Formula; Space group; Theory; Remark; Result
VW3S3Se5; P3m1; HSE06+D3(BJ); doubtful: it includes the strain energy of another functional's geometry; formation energy per atom -0.80 eV atom⁻¹
Ag-Sn compound Ag₂Sn₅; C2/m; PET-OMat-S (machine-learned potential); doubtful; bulk modulus B 52 GPa